Computed values

PET-OMat-S (machine-learned potential) gives Cd6S3Se2Te in R3m a compression modulus of 46 GPa.

PBEsol gives Mg2CoZn2Cd in C2/m a compression modulus of 85 GPa.

BEEF-vdW predicts that Ga2MgSe2Te2 in C2 has a compression modulus of 29 GPa.

PBEsol gives NaSe2F2 in C2/m a compression modulus of 25 GPa.

r²SCAN predicts that cinnabar HgTe has a compression modulus of 14 GPa. Experiment gives HgTe (zincblende, F-43m) a bulk modulus of 47.5 GPa (low-temperature limit).

MACE-MPA-0 (machine-learned potential) gives AuBr2Cs3 in I4/mmm a compression modulus of 8 GPa.

EAM (force field) gives ordered Mo0.5W1.5Ta in P-3m1 a compression modulus of 255 GPa.

PET-MAD-S 1.6 (machine-learned potential) gives C4Si3Ti in P3m1 a compression modulus of 196 GPa.

PBEsol gives Si in Ia-3 a compression modulus of 90 GPa. When it is measured, the bulk modulus is 117 GPa (Si-III (bc8), pressure derivative fixed at 5, compression).

PET-OMat-S (machine-learned potential) gives ordered Ta0.5Nb0.5W0.5Mo1.5 in Pm a compression modulus of 237 GPa.

r²SCAN predicts that Al3Nb in R-3m has a compression modulus of 134 GPa.

PET-OMat-S (machine-learned potential) gives TiNb2MoN4 in P3m1 a compression modulus of 301 GPa.

LDA predicts that BiIn4Ni in P4/mmm has a compression modulus of 65 GPa.

PBEsol predicts that NbNi4Rh in F-43m has a compression modulus of 254 GPa.

SOGGA gives KNa2Au3SbP in R3m a compression modulus of 34 GPa.

HSE06 predicts that Ni2W3 in C2/m has a compression modulus of 289 GPa.